DFT results

With r²SCAN, we obtain for VNb$_2$C$_2$ (R$\bar{3}$m) a magnetic moment of 0.00 μB per atom.
With r²SCAN, we obtain for CuIrLa (Pnma) a bulk modulus of 109 GPa.